compound & method & valence offset (film less substrate) [eV] & conduction offset (film less substrate) [eV] \\
\hline
Cu$_2$CdSnS$_4$(001) [I$\bar{4}$2m] on top of Bi$_2$OS$_2$(001) [P4/nmm] & r2SCAN+rVV10 with HSE06 band edges & 0.490 & 0.621 \\
RbAu(110) [Pm$\bar{3}$m] on top of Ge(110) [Fd$\bar{3}$m] & r2SCAN+rVV10 with HSE06 band edges & -0.475 & -0.966 \\